Calculated properties

With r2SCAN+U+rVV10, we obtain for Br6LiMnRu in P312 an E_form of -0.9 eV atom⁻¹. Calculations on AlCrO2 in R-3m with r2SCAN meta-GGA yield an atomic volume of 10 Å3/atom. Calculations on F3LiMg in Pnma with HSE06 hybrid DFT yield a theoretical minimum direct band gap of 9.82 eV. Calculations on α-IrV with DFT (PBE) yield a shear modulus of 117.3 GPa and an E of 308 GPa. With r2SCAN+rVV10, we obtain for RbMo2Br7 in C2 a theoretical electronic band gap of 2.0 eV. Calculations on Co2NbPt in P4/mmm with r2SCAN+rVV10 yield a calculated density of 12.91 g/cm3, a decomposition energy (negative if stable) of 70 meV atom⁻¹, an atomization energy per atom of 6.01 eV atom⁻¹ and a DOS at EF of 0.28 per eV per atom. With HSE06 hybrid DFT, we obtain for HgAl2S4 in I-4 a theoretical electronic band gap of 3.2 eV. Calculations on Eu3BiO6 in R3 with r2SCAN+rVV10 yield a maximum local magnetic moment of 5.99 μ_B and a net magnetization of 0.00 T.